C18H24N6NiS4 (space group C2) by r²SCAN+rVV10 -> electron mass (at 2° from a) 5.5 m_e, electron mass (along b) 25 m_e, electron mass (at 2° from the normal to the ab plane) 36 m_e
C13H19NO6 (space group P21) by r²SCAN+rVV10 -> mean Bader basin volume (C) 8.0 Å³, mean Bader basin volume (H) 6.4 Å³, mean Bader basin volume (O) 15.7 Å³, mean Bader basin volume (N) 10.4 Å³